Simulation summary

formula; symmetry; theory; calculated Eg [eV]
ordered Sn0.5Ge0.5Te; Pmc21; OFR2; 0.30
Pd5AuAs; P4/mmm; PBEsol; 0.00